[r2SCAN meta-GGA] Co17Al15 (P4/mmm): mean atomic volume = 11.4 Å3/atom
[DD-r2SCANH with spin-orbit coupling] MgCd4S5 (I-4): DD-r2SCANH minimum direct gap minus fundamental gap = 0.00 eV
[phonons at Γ and the response to a field (r2SCAN+rVV10)] BiSbTe3 (R3m): ε_static as supplied to AMSET = 104.4, effective polar optical phonon energy ħω_po = 17 meV
[r2SCAN+rVV10] Sr2RuC18H18Br2Cl4 (P-1): mean atomic volume = 11.7 Å3/atom